Simulation summary

At the r²SCAN+D3(BJ) level, Va_Pt× in PtNbS3Se [Pm, monoclinic] (24 atoms per supercell) shows a density of states within about 0.4 eV of the Fermi energy of 0.104 states/eV per atom. At the r2SCAN level, the (001) face of InKSe [Cmcm, orthorhombic] (thickness t = 13.0 Å) shows a CBM depth below vacuum of 2.83 eV.